Computed values

## planar-constrained hexagonal h-AlN with 16.7% of the cations replaced by Sc, film constrained in plane to the (0001) net of the wurtzite phase, equibiaxial strain 0%, alloy modeled by one Al40Sc8N48 SQS
GGA-PBEsol results
remark: not checked against measurements
unit-cell parameter a: 3.187 Å
c-axis lattice parameter: 4.434 Å

## La-doped rutile TiO2 with 2 La replacing Ti and 2 interstitial Li per 8 formula units, lowest arrangement found, stress-free, space group Ima2, the ideal rutile cell's axes a ≤ b
r2SCAN+rVV10 results
remark: not checked against measurements
cell parameter a: 4.869 Å
cell parameter along the b axis: 4.869 Å
c-axis lattice constant: 3.325 Å
cell volume divided by the number of formula units: 38.98 Å3
maximum angular distortion of the unit cell from 90°: 8.4 °

## planar-constrained hexagonal h-GaN with 8.33% of the cations replaced by Nd, stress-free, Ga44Nd4N48 SQS supercell, one configuration
r²SCAN results
remark: not checked against measurements
unit-cell parameter a: 3.372 Å
c-axis lattice parameter: 4.834 Å

## rutile-type TiO2–GeO2 superlattice with (110) interfaces, 3 and 1 cation planes in turn, stress-free, space group Pmmm, the ideal rutile cell's axes a ≤ b
r2SCAN+rVV10 results
remark: not checked against measurements
cell parameter a: 4.547 Å
cell parameter along the b axis: 4.547 Å
c-axis lattice constant: 2.928 Å
cell volume divided by the number of formula units: 30.27 Å3